DFT results

Calculations on Sc4Zn3Ge [No. 166] with r2SCAN yield a volume-normalised absorption cross-section of a small spherical particle in water over 400–700 nm of 15 μm²/μm³ and a volume-normalised absorption cross-section of a small spherical particle in water over 700–1350 nm of 4.4 μm²/μm³.
With r2SCAN, we obtain for Y2PdPtIn4 [Amm2] a volume-normalised absorption cross-section of a small spherical particle in water over 400–700 nm of 17 μm²/μm³ and a volume-normalised absorption cross-section of a small spherical particle in water over 700–1350 nm of 5.5 μm²/μm³.
With r2SCAN, we obtain for ordered Hf0.8Zr0.2Ru [No. 123] a volume-normalised absorption cross-section of a small spherical particle in water over 400–700 nm of 11 μm²/μm³ and a volume-normalised absorption cross-section of a small spherical particle in water over 700–1350 nm of 4.7 μm²/μm³.
With r2SCAN, we obtain for Ti2IrGa [No. 65] a volume-normalised absorption cross-section of a small spherical particle in water over 400–700 nm of 13 μm²/μm³ and a volume-normalised absorption cross-section of a small spherical particle in water over 700–1350 nm of 5.1 μm²/μm³.
With r2SCAN, we obtain for YZn3 [Cmcm] a volume-normalised absorption cross-section of a small spherical particle in water over 400–700 nm of 22 μm²/μm³ and a volume-normalised absorption cross-section of a small spherical particle in water over 700–1350 nm of 4.2 μm²/μm³.
With r2SCAN, we obtain for Ag2Zn8Al3 [No. 10] a volume-normalised absorption cross-section of a small spherical particle in water over 400–700 nm of 6.1 μm²/μm³ and a volume-normalised absorption cross-section of a small spherical particle in water over 700–1350 nm of 2.1 μm²/μm³.
With r2SCAN, we obtain for Sr2MgPd3Ge4 [No. 115] a volume-normalised absorption cross-section of a small spherical particle in water over 400–700 nm of 36 μm²/μm³ and a volume-normalised absorption cross-section of a small spherical particle in water over 700–1350 nm of 5.2 μm²/μm³.
With r2SCAN, we obtain for Nb3VC2As2 [No. 156] a volume-normalised absorption cross-section of a small spherical particle in water over 400–700 nm of 13 μm²/μm³ and a volume-normalised absorption cross-section of a small spherical particle in water over 700–1350 nm of 4.7 μm²/μm³.
With r2SCAN, we obtain for Sr2RhGa2 [No. 12] a volume-normalised absorption cross-section of a small spherical particle in water over 400–700 nm of 26 μm²/μm³ and a volume-normalised absorption cross-section of a small spherical particle in water over 700–1350 nm of 6.1 μm²/μm³.
With r2SCAN, we obtain for Ca3Pt3In [No. 63] a volume-normalised absorption cross-section of a small spherical particle in water over 400–700 nm of 27 μm²/μm³ and a volume-normalised absorption cross-section of a small spherical particle in water over 700–1350 nm of 6.8 μm²/μm³.
With r2SCAN, we obtain for Zr3Ir [I-42m] a volume-normalised absorption cross-section of a small spherical particle in water over 400–700 nm of 15 μm²/μm³ and a volume-normalised absorption cross-section of a small spherical particle in water over 700–1350 nm of 3.8 μm²/μm³.
Calculations on Ti3CoPd2 [No. 123] with r2SCAN yield a volume-normalised absorption cross-section of a small spherical particle in water over 400–700 nm of 15 μm²/μm³ and a volume-normalised absorption cross-section of a small spherical particle in water over 700–1350 nm of 6.0 μm²/μm³.
With r2SCAN, we obtain for Sr3Au6Sn2Si [No. 164] a volume-normalised absorption cross-section of a small spherical particle in water over 400–700 nm of 18 μm²/μm³ and a volume-normalised absorption cross-section of a small spherical particle in water over 700–1350 nm of 6.5 μm²/μm³.
With r2SCAN, we obtain for C15 HfCr2 a volume-normalised absorption cross-section of a small spherical particle in water over 400–700 nm of 12 μm²/μm³ and a volume-normalised absorption cross-section of a small spherical particle in water over 700–1350 nm of 3.5 μm²/μm³.
Calculations on BaYSn2 [No. 123] with r2SCAN yield a volume-normalised absorption cross-section of a small spherical particle in water over 400–700 nm of 17 μm²/μm³ and a volume-normalised absorption cross-section of a small spherical particle in water over 700–1350 nm of 7.9 μm²/μm³.
Calculations on CrNi9In2 [No. 123] with r2SCAN yield a volume-normalised absorption cross-section of a small spherical particle in water over 400–700 nm of 16 μm²/μm³ and a volume-normalised absorption cross-section of a small spherical particle in water over 700–1350 nm of 2.8 μm²/μm³.